First-principles data

When a single Mn adatom at an A step (with a square microfacet) of Ag(111) is calculated with transition-state theory on RPBE with r2SCAN+rVV10's prefactor (remark: the same calculation in r2SCAN+rVV10 missed its lab check on barriers; the adatom is metastable, as it's lower once it enters or rearranges the surface; only a scale, as the barrier is under 3 kT), the terrace hopping rate per path at 25 °C is 3.1e+11 s⁻¹, the terrace hopping rate per path at 100 °C is 4.3e+11 s⁻¹, the terrace hopping rate per path at 250 °C is 6.3e+11 s⁻¹ and the terrace hopping rate per path at 400 °C is 7.8e+11 s⁻¹.
We ran transition-state theory on r2SCAN+rVV10 with PBEsol's prefactor on a single Mg atom adsorbed at the B step edge (triangular microfacet) of Ru(0001) (remark: this method missed its lab check on barriers; the slab's magnetism may be an artefact; only a scale, as the barrier is under 3 kT) and found that its terrace hopping rate per path at 25 °C is 1.5e+11 s⁻¹, its terrace hopping rate per path at 100 °C is 2.6e+11 s⁻¹, its terrace hopping rate per path at 250 °C is 4.9e+11 s⁻¹ and its terrace hopping rate per path at 400 °C is 6.9e+11 s⁻¹.
We ran transition-state theory on r2SCAN+rVV10 on a single Cr atom adsorbed at the B step edge (triangular microfacet) of Cu(111) (remark: this method missed its lab check on barriers; only a scale, as the barrier is under 3 kT) and found that its terrace hopping rate per path at 25 °C is 6.8e+11 s⁻¹, its terrace hopping rate per path at 100 °C is 8.1e+11 s⁻¹, its terrace hopping rate per path at 250 °C is 9.7e+11 s⁻¹ and its terrace hopping rate per path at 400 °C is 1.1e+12 s⁻¹.
We ran transition-state theory on PBEsol with r2SCAN+rVV10's prefactor on a single Zn atom adsorbed at the B step edge (triangular microfacet) of Ir(111) (remark: the same calculation in r2SCAN+rVV10 missed its lab check on barriers; only a scale, as the barrier is under 3 kT) and found that its terrace hopping rate per path at 400 °C is 1.6e+11 s⁻¹.
When a single Hf adatom at a close-packed step of Ni(100) is calculated with transition-state theory on RPBE (remark: the same calculation in r2SCAN+rVV10 missed its lab check on barriers; the adatom is metastable, as it's lower once it enters or rearranges the surface), the terrace hopping rate per path at 25 °C is 1.8 s⁻¹, the terrace hopping rate per path at 100 °C is 460 s⁻¹, the terrace hopping rate per path at 250 °C is 260000 s⁻¹ and the terrace hopping rate per path at 400 °C is 8.5e+06 s⁻¹.
We ran transition-state theory on RPBE with r2SCAN+rVV10's prefactor on a single Al adatom at a B step (with a triangular microfacet), with Cu in every second site of its edge, of Al(111) (remark: the same calculation in r2SCAN+rVV10 missed its lab check on barriers; the added element's arrangement is assumed) and found that its terrace hopping rate per path at 25 °C is 1.4e+10 s⁻¹, its terrace hopping rate per path at 100 °C is 4.2e+10 s⁻¹ and its terrace hopping rate per path at 250 °C is 1.4e+11 s⁻¹.
When a single Mo adatom at an A step (with a square microfacet) of Re(0001) is calculated with transition-state theory on RPBE with r2SCAN+rVV10's prefactor (remark: the same calculation in r2SCAN+rVV10 missed its lab check on barriers), the terrace hopping rate per path at 25 °C is 63000 s⁻¹, the terrace hopping rate per path at 100 °C is 2.2e+06 s⁻¹, the terrace hopping rate per path at 250 °C is 1.3e+08 s⁻¹ and the terrace hopping rate per path at 400 °C is 1.2e+09 s⁻¹.
We ran transition-state theory on RPBE with PBEsol's prefactor on a single Bi adatom at an A step (with a square microfacet) of Pt(111) (remark: the same calculation in r2SCAN+rVV10 missed its lab check on barriers) and found that its terrace hopping rate per path at 25 °C is 4.2e+08 s⁻¹, its terrace hopping rate per path at 100 °C is 2.2e+09 s⁻¹, its terrace hopping rate per path at 250 °C is 1.5e+10 s⁻¹ and its terrace hopping rate per path at 400 °C is 4.2e+10 s⁻¹.
We ran transition-state theory on PBEsol on a single Zr atom adsorbed at the B step edge (triangular microfacet) of Au(111) (remark: the same calculation in r2SCAN+rVV10 missed its lab check on barriers; the prefactor is assumed, and may be tenfold off; only a scale, as the barrier is under 3 kT) and found that its terrace hopping rate per path at 250 °C is 9.5e+11 s⁻¹ and its terrace hopping rate per path at 400 °C is 2.1e+12 s⁻¹.
We ran transition-state theory on PBEsol with r2SCAN+rVV10's prefactor on a single Hf adatom at an A step (with a square microfacet) of Os(0001) (remark: the same calculation in r2SCAN+rVV10 missed its lab check on barriers) and found that its terrace hopping rate per path at 25 °C is 310000 s⁻¹, its terrace hopping rate per path at 100 °C is 7.3e+06 s⁻¹, its terrace hopping rate per path at 250 °C is 2.6e+08 s⁻¹ and its terrace hopping rate per path at 400 °C is 1.9e+09 s⁻¹.
We ran transition-state theory on PBEsol on a single Ag adatom at an A step (with a square microfacet) of Ti(0001) (remark: the same calculation in r2SCAN+rVV10 missed its lab check on barriers; only a scale, as the barrier is under 3 kT) and found that its terrace hopping rate per path at 25 °C is 1.2e+11 s⁻¹, its terrace hopping rate per path at 100 °C is 2e+11 s⁻¹, its terrace hopping rate per path at 250 °C is 3.6e+11 s⁻¹ and its terrace hopping rate per path at 400 °C is 5e+11 s⁻¹.
When a single Ni atom adsorbed at the B step edge (triangular microfacet) of Co(0001) is calculated with transition-state theory on r2SCAN+rVV10 with RPBE's prefactor (remark: this method missed its lab check on barriers; only a scale, as the barrier is under 3 kT), the terrace hopping rate per path at 25 °C is 8.1e+11 s⁻¹, the terrace hopping rate per path at 100 °C is 1e+12 s⁻¹, the terrace hopping rate per path at 250 °C is 1.3e+12 s⁻¹ and the terrace hopping rate per path at 400 °C is 1.5e+12 s⁻¹.
When a single Zn adatom at a B step (with a triangular microfacet) of Rh(111) is calculated with transition-state theory on RPBE with PBEsol's prefactor (remark: the same calculation in r2SCAN+rVV10 missed its lab check on barriers), the terrace hopping rate per path at 25 °C is 6.6e+10 s⁻¹.
When a lone Hf adatom at a step of Mo(110) whose edge runs along a close-packed row is calculated with transition-state theory on RPBE with r2SCAN+rVV10's prefactor (remark: the same calculation in r2SCAN+rVV10 missed its lab check on barriers), the terrace hopping rate per path at 25 °C is 4.5e+06 s⁻¹, the terrace hopping rate per path at 100 °C is 5.5e+07 s⁻¹, the terrace hopping rate per path at 250 °C is 9.8e+08 s⁻¹ and the terrace hopping rate per path at 400 °C is 4.8e+09 s⁻¹.
When a single Co adatom at an A step (with a square microfacet) of Pd(111) is calculated with transition-state theory on PBEsol (remark: the same calculation in r2SCAN+rVV10 missed its lab check on barriers; the adatom is metastable, as it's lower once it enters or rearranges the surface), the terrace hopping rate per path at 25 °C is 1.3e+10 s⁻¹, the terrace hopping rate per path at 100 °C is 3.9e+10 s⁻¹ and the terrace hopping rate per path at 250 °C is 1.4e+11 s⁻¹.
When a single Sn atom adsorbed at the B step edge (triangular microfacet) of Hf(0001) is calculated with transition-state theory on RPBE with PBEsol's prefactor (remark: the same calculation in r2SCAN+rVV10 missed its lab check on barriers), the terrace hopping rate per path at 25 °C is 2.2e+08 s⁻¹, the terrace hopping rate per path at 100 °C is 1.4e+09 s⁻¹, the terrace hopping rate per path at 250 °C is 1.1e+10 s⁻¹ and the terrace hopping rate per path at 400 °C is 3.4e+10 s⁻¹.